Computed values

Within GGA-PBE, Rb<sub>2</sub>AuF<sub>4</sub> (P2<sub>1</sub>/c) is found to have a magnetic moment per atom of 0.14 μB per atom.
MnTiBr<sub>4</sub> (P-3m1) was studied in r²SCAN+U+rVV10, where its cell volume per atom equals 27.0 Å³ per atom.